According to LDA, perovskite CaTiO3:La,Al (1 La_Ca + 1 Al_Ti per 8 f.u.) (SG P1, 1 SQS cell, unstressed) (remark: not checked against measurements) has a calculated band gap of 2.32 eV.
At the ωB97M-V//r2SCAN+rVV10 level, the reaction N-H* + CoCp(CO)2 → N-Co(CO)2* + CpH (CoCp(CO)2 = dicarbonyl(cyclopentadienyl)cobalt) on a-Si3N4 slab terminated by NH2 (4.3 nm⁻²) and NH (4.3 nm⁻²) (1.16 nm² supercell) (remark: not checked against measurements; its edge-sharing tetrahedra may be unusually reactive; one patch of a glass that a learned potential made; the slab has a lower form) shows a reaction energy to the adsorbed products, relative to the separated reactants of 0.46 eV, a reaction energy from the separated reactants to the separated products of 0.96 eV and an E_des of the gaseous product of 0.50 eV.
At the PBEsol + Boltzmann transport with a constant relaxation time level, A7 P (r2SCAN-optimized geometry) (remark: the same calculation in r2SCAN missed its lab check on Hall coefficients for a constant mean free path; without dispersion, so weakly bound layers or chains may lie too far apart; the mean Hall coefficient's sign depends on the scattering that is assumed) shows an ordinary R_H (B ∥ a, B → 0, 295 K) of 15.0 ×10⁻¹⁰ m³/C, an ordinary weak-field Hall coefficient at 295 K with the field along the c axis (negative for electron-like carriers) of 2.37 ×10⁻¹⁰ m³/C and an ordinary R_H at 295 K (low-field limit, directional average, negative if electron-like) of 10.8 ×10⁻¹⁰ m³/C.
At the detailed balance with unit sticking on optB88-vdW//rev-vdW-DF2 level, CH2CHCHCH2 adsorbed on the N/Ti termination of TiN(100) (remark: the same calculation in rev-vdW-DF2 missed its lab check on binding energies) shows a log10(k_d/s⁻¹) for desorption at 200 °C of 4.9, a log10(k_d/s⁻¹) for desorption at 300 °C of 7.1 and a log10(k_d/s⁻¹) for desorption at 400 °C of 8.7.
At the PBE0-D3(BJ)/SMD//B3LYP-D4 level, the cleavage of the Si–N bond by HF in water for the Si(CH3)(NH2)2-NHSiH3 cluster model of SiCN (microsolvated by 3 extra waters, 1 mol/L etchant, associative route) (remark: this method missed its lab check) shows a Gibbs energy of the seventh transition state relative to the separated reactants (Si-N breaks, 25 °C) of 4.7 kJ/mol and a free energy of the product complex with respect to the isolated reactants at 25 °C of -62.3 kJ mol⁻¹.
According to PBEsol ΔSCF on HSE06 geometries, an O atom (bonded to 2 Si at 1.60 to 1.68 Å with an angle of 147°; 2.6 Å from the defect's centre; at the Si0.75Ge0.25/SiO2 interface at the channel's upper face) at interstitial H (charge +1; 0.9 Å into the Si0.75Ge0.25 from the Si0.75Ge0.25/SiO2 interface at the channel's upper face) in a stack of HfO2/SiO2 on Si0.75Ge0.25(001) strained to Si (remark: atoms' shifts narrowly missed their lab check; one small model of the interface; the alloy is an ordered stand-in; a final state kept from drawing electrons into an empty level) has an O 1s core-level shift relative to the same atom in the defect-free structure of 0.83 eV, an initial-state contribution to the O 1s core-level shift relative to the same atom without the defect of 0.80 eV and a final-state (screening) contribution to the O 1s binding energy shift relative to the same atom in the defect-free structure of 0.03 eV.
According to ωB97X-D3(BJ), gaseous CHF2Cl⁺ (doublet, cation of: chlorodifluoromethane) has a distance between C and H of 1.091 Å, a center–ligand internuclear distance R(C–F) of 1.251 Å, a distance between C and Cl of 2.445 Å, an angle Cl-C-F of 99 deg, an angle Cl-C-H of 90 deg and a θ_F-C-F of 117 deg.
At the ωB97X-D3(BJ) level, gaseous GaH2I⁻ (doublet, anion of: dihydridoiodogallium) shows a zero-point energy correction of 0.338 eV.
At the r2SCAN level, wurtzite AlN alloyed with Sc at 25% of the cation sites (relaxed lattice parameters and positions (zero stress), one Al36Sc12N48 SQS, no configurational averaging) shows a static dielectric constant perpendicular to c at fixed strain of 9.07 and a static dielectric constant parallel to c at constant strain, ε_∥^S of 11.98.
According to r2SCAN+rVV10, polar orthorhombic (Pca21) ZrO2 with Y on 6.25% of the cation sites and compensating vacancies on 1.56% of the O sites (Zr30Y2O63 SQS supercell, one configuration, matched to the polar phase's (111) plane at +1% biaxial strain, own lowest-energy orientation) has a cell volume normalized per cation site of 34.64 Å^3 and a (σ_xx + σ_yy)/2 with z along the plane normal, tensile positive of 3.3 GPa.
At the r2SCAN ΔSCF level, an O atom (neighbours Zn at 1.91 Å (which has 4 O), Zn at 1.99 Å (4 O), Zn at 2.06 Å (4 O), In at 2.17 Å (6 O)) in amorphous indium gallium zinc oxide with an atomic ratio of In:Ga:Zn = 1:1:4 (defect-free, melt-quenched sample 2) (remark: not checked against measurements; a learned potential made the glass) shows a ΔE_B(O 1s) with respect to the pristine-film O average of 0.25 eV.
At the optB86b-vdW level, an antiparallel bilayer of HfS2 on GaS sliding from AbbA BaC to AbbA CbA stacking (stacking written from the bottom layer up, anion sites capitalized, lattice mismatch fully accommodated by strain) (remark: not checked against measurements) shows a lattice parameter a of 3.602 Å, a change in the electrostatic potential step (top vacuum minus bottom vacuum) of -20.9 mV and a 2D switchable OOP polarization (half the absolute change in dipole moment per area) of 0.093 pC/m.